According to LDA, WV2SiC4 (P3m1, no. 156) has a volume per atom of 11.1 Å3/atom. At the GGA-PBEsol level, Sc2HfN2 (scandium hafnium nitride) (R-3m, no. 166) shows a volume per atom of 13.9 Å3/atom.